compound	space group	case	theory	result
rhombohedral PbHfO₃ (lead hafnium oxide)	R3c	(011̄5) surface plane	r²SCAN	specific surface energy 1.16 J/m2
corundum-type Cr₂O₃	-	temperature: 300, grain: 20	r2SCAN+U	four-phonon contribution to the total scattering rate of heat-carrying phonons at 300 K (BTE, r2SCAN+U) 1.8 %; phonon mean free path at 50% cumulative lattice thermal conductivity at 300 K (BTE, r2SCAN+U) 121.1 nm